DFT results

We ran r2SCAN ΔSCF on r2SCAN+rVV10 geometries on a surface Al atom (bonded to 5 O; 2.2 Å below the surface's top heavy atom) of bare a-Al$_{2}$O$_{3}$ surface (remark: one small patch, and a learned potential made the glass; its calibration, in a metal, may not carry over) and found that its Al 2p3/2 CEBE (vs. vacuum, calibrated to one measured line) is 80.39 eV.